DFT results

diamond cubic Si, substitutional Pt (Pt_Si), charge -1, spin 1/2, about C1 symmetry, nucleus: Si with 1 Pt at 2.31 Å and 3 Si at 2.31 to 2.41 Å, 2.31 Å from the atom with the most spin; DD-PBE0 on HSE06 geometries (remark: not the lowest state that a search found; the ground state is unsure); net unpaired spin inside the atomic Voronoi polyhedron: 0.009 electrons